[HSE] F_i in a-In-Zn-O (In:Zn = 1:5), EF = E_CBM, μ = ½E(F2) (remark: a learned potential made the glass; not checked against measurements): standard deviation over sites of the formation energy (charge -1) = 0.36 eV